DFT results

An In atom (bonded to 5 O; 3.15 Å from the defect) at an O vacancy holding one H (charge +1; as H on metal; the missing O was bonded to 1 In, 1 Ga and 2 Zn; nearest metals Ga at 1.9 Å, Zn at 2.3 Å, Zn at 2.4 Å, In at 2.5 Å and Zn at 3.2 Å) in InGaZnO4 in the amorphous phase was studied in HSE06 on r2SCAN geometries (remark: such values missed their lab check, which had only other elements; a learned potential made the glass), where its C_Q (e²qQ/h) of ¹¹⁵In equals 331 MHz.
An In atom (bonded to 5 O and 1 H; to 5 O without the defect; 1.99 Å from the defect) at an O vacancy holding one H (charge -1; as H on metal; the missing O was bonded to 4 In; nearest metals In at 2.2 Å, In at 2.4 Å, In at 2.5 Å, In at 2.6 Å and In at 2.6 Å) in a-In–Ga–Zn–O with cation ratio In:Ga:Zn = 10:1:1 was studied in LAK on r2SCAN geometries (remark: such values missed their lab check, which had only other elements; a learned potential made the glass; it may ionize in a larger cell; metals trap two of the electrons, and in HSE06 such forms are almost never as stable as charge +1; the sign means little, as η is near 1), where its C_Q (e²qQ/h) of ¹¹⁵In equals -153 MHz.
An In atom (bonded to 5 O; 3.67 Å from the defect) at an O vacancy (charge +2; the missing O was bonded to 1 Ga and 3 Zn; nearest metals Zn at 2.2 Å, Zn at 2.4 Å, Ga at 2.7 Å, Zn at 2.9 Å and In at 3.5 Å) in amorphous In-Ga-Zn oxide (In:Ga:Zn = 1:2:1) was studied in LAK on r2SCAN geometries (remark: such values missed their lab check, which had only other elements; a learned potential made the glass), where its C_Q (e²qQ/h) of ¹¹⁵In equals -134 MHz.
An In atom (bonded to 5 O at 2.05 to 2.31 Å) in amorphous In-Ga-Zn oxide (In:Ga:Zn = 2:1:2) (defect-free, quenched sample 1) was studied in HSE06 on r2SCAN geometries (remark: such values missed their lab check, which had only other elements; a learned potential made the glass), where its C_Q (e²qQ/h) of ¹¹⁵In equals -127 MHz.
An In atom (bonded to 6 O; to 5 O without the defect; 3.85 Å from the defect) at an O vacancy holding one H (charge +1; as H on metal; the missing O was bonded to 1 In and 3 Zn; nearest metals Zn at 1.9 Å, Zn at 2.0 Å, In at 2.3 Å, Zn at 2.4 Å and Zn at 3.1 Å) in amorphous indium-zinc oxide (1:3 In:Zn) was studied in r²SCAN (remark: such values missed their lab check, which had only other elements; a learned potential made the glass), where its C_Q (e²qQ/h) of ¹¹⁵In equals 268 MHz and its asymmetry parameter of the nuclear quadrupole interaction equals 0.43.
An In atom (bonded to 6 O at 2.04 to 2.63 Å) in a-In–Ga–Zn–O with cation ratio In:Ga:Zn = 3:1:2 (non-defective cell, melt-quench realization 4) was studied in LAK on r2SCAN geometries (remark: such values missed their lab check, which had only other elements; a learned potential made the glass; the sign means little, as η is near 1), where its C_Q (e²qQ/h) of ¹¹⁵In equals -150 MHz.
An In atom (bonded to 6 O at 2.11 to 2.34 Å) in a-In–Ga–Zn–O with cation ratio In:Ga:Zn = 4:1:1 (non-defective cell, melt-quench realization 1) was studied in HSE06 on r2SCAN geometries (remark: such values missed their lab check, which had only other elements; a learned potential made the glass; the sign means little, as η is near 1), where its C_Q (e²qQ/h) of ¹¹⁵In equals -199 MHz.
Within r²SCAN, an In atom (bonded to 5 O at 2.09 to 2.24 Å) in a-In–Ga–Zn–O with cation ratio In:Ga:Zn = 2:2:1 (non-defective cell, melt-quench realization 4) (remark: such values missed their lab check, which had only other elements; a learned potential made the glass) is found to have a C_Q (e²qQ/h) of ¹¹⁵In of 248 MHz and an asymmetry parameter of the nuclear quadrupole interaction of 0.75.
Within HSE06 on r2SCAN geometries, an In atom (bonded to 6 O; 3.91 Å from the defect) at an O vacancy holding two H (charge 0; as two H on metals; the missing O was bonded to 2 In and 1 Zn; nearest metals In at 2.1 Å, In at 2.1 Å, Zn at 2.2 Å, In at 3.2 Å and Zn at 3.2 Å) in a-In–Ga–Zn–O with cation ratio In:Ga:Zn = 5:1:3 (remark: such values missed their lab check, which had only other elements; a learned potential made the glass) is found to have a C_Q (e²qQ/h) of ¹¹⁵In of -240 MHz.
An In atom (bonded to 5 O; 2.49 Å from the defect) at interstitial H (charge -1; as H on metal; nearest metals In at 1.9 Å, Zn at 1.9 Å, Zn at 2.4 Å, In at 2.5 Å and Ga at 3.2 Å) in amorphous In-Ga-Zn oxide (In:Ga:Zn = 5:1:6) was studied in r²SCAN (remark: such values missed their lab check, which had only other elements; a learned potential made the glass; usually not the lowest form at this charge), where its C_Q (e²qQ/h) of ¹¹⁵In equals 120 MHz and its asymmetry parameter of the nuclear quadrupole interaction equals 0.72.
Within LAK on r2SCAN geometries, an In atom (bonded to 6 O at 2.10 to 2.50 Å) in a-In–Ga–Zn–O with cation ratio In:Ga:Zn = 2:1:1 (non-defective cell, melt-quench realization 7) (remark: such values missed their lab check, which had only other elements; a learned potential made the glass) is found to have a C_Q (e²qQ/h) of ¹¹⁵In of 254 MHz.
An In atom (bonded to 6 O at 2.07 to 2.57 Å) in amorphous In-Ga oxide (In:Ga = 1:1) (defect-free, quenched sample 2) was studied in LAK on r2SCAN geometries (remark: such values missed their lab check, which had only other elements; a learned potential made the glass; the sign means little, as η is near 1), where its C_Q (e²qQ/h) of ¹¹⁵In equals -219 MHz.
Within LAK on r2SCAN geometries, an In atom (bonded to 5 O; 3.28 Å from the defect) at an O vacancy holding two H (charge 0; as two H on metals; the missing O was bonded to 3 In; nearest metals In at 2.0 Å, In at 2.1 Å, In at 2.3 Å, In at 2.8 Å and In at 3.3 Å) in amorphous indium-zinc oxide (5:1 In:Zn) (remark: such values missed their lab check, which had only other elements; a learned potential made the glass) is found to have a C_Q (e²qQ/h) of ¹¹⁵In of 171 MHz.
Within LAK on r2SCAN geometries, an In atom (neighbours O at 2.05, 2.07, 2.17, 2.20 and 2.22 Å; nearest metal Zn at 2.92 Å; 2.39 Å from the defect) at an O vacancy (charge +2; the missing O was bonded to 1 In and 3 Zn; nearest metals Zn at 2.0 Å, Zn at 2.0 Å, Zn at 2.3 Å, In at 2.4 Å and In at 3.3 Å) in a-In–Ga–Zn–O with cation ratio In:Ga:Zn = 1:1:2 (remark: such values missed their lab check, which had only other elements; a learned potential made the glass; includes a lasting rearrangement of the glass) is found to have a C_Q (e²qQ/h) of ¹¹⁵In of 339 MHz and an asymmetry parameter of the nuclear quadrupole interaction of 0.77.
An In atom (bonded to 6 O at 2.06 to 2.44 Å) in amorphous In-Ga-Zn oxide (In:Ga:Zn = 4:2:3) (defect-free, quenched sample 5) was studied in r2SCAN with semicore states (remark: such values missed their lab check, which had only other elements; a learned potential made the glass; the sign means little, as η is near 1), where its C_Q (e²qQ/h) of ¹¹⁵In equals -328 MHz.
Within LAK on r2SCAN geometries, an In atom (bonded to 6 O at 2.04 to 2.34 Å) in In2O3 in the amorphous phase (non-defective cell, melt-quench realization 3) (remark: such values missed their lab check, which had only other elements; a learned potential made the glass) is found to have a C_Q (e²qQ/h) of ¹¹⁵In of -235 MHz.